Formula & Symmetry & Theory & Remark & ΔH$_{mix}$ relative to InN (Fm$\bar{3}$m) and AlN (Fm$\bar{3}$m) [meV/atom] \\
\hline
AlIn$_{3}$N$_{4}$ & Pm$\bar{3}$m, no. 221 & RPA@r2SCAN & doubtful: the cell and its end members may not have kept one structure & 185.8 \\